Computed values

| crystal | system | theory | remark | intrinsic-atomic-orbital (IAO) charge of O (ground state) [e] |
|---|---|---|---|---|
| SiO2 on Si(111) | O atom (bonded to 1 H at 0.96 Å and 1 Si at 1.62 Å with an angle of 118°; 4.5 Å into the amorphous SiO2 from the interface) in a stack | HSE06 hybrid DFT | one small model of the interface | -0.85 |
| amorphous SiO2 with a monoclinic HfO2(001) overlayer | O atom (bonded to 2 Si at 1.63 Å with an angle of 135°; 4.8 Å from the defect's centre; 4.0 Å into the amorphous SiO2 from the interface) at an O vacancy (charge 0; 3.5 Å into the amorphous SiO2 from the interface) in a stack | HSE06 hybrid DFT | one small model of the interface | -0.92 |
| (001) silicon with HfO2 over a nitrogen-containing SiO2 interlayer | O atom (bonded to 4 Hf at 2.08 to 2.25 Å; 2.2 Å into the amorphous HfO2 from the SiO2/HfO2 interface nearest the channel's lower face) in a stack | HSE06 hybrid DFT | one small model of the interface | -0.76 |